Calculated properties

formula  space group  system  theory  computed energy gap [eV]
TaIr5  No. 65  -  DFT-HSE06  0.00
ZrTaSi  No. 129  (100) slab, 9.5 Å film  DFT-PBEsol  0.00
Y2RhGa3  -  (10-10) film, about 14 Å thick (on the ordered crystal's own axes)  DFT-PBEsol  0.00
ZrCo2P2  -  (100) film, about 7 Å thick (on the ordered crystal's own axes), with Mn for the outermost Co  DFT-HSE06  0.00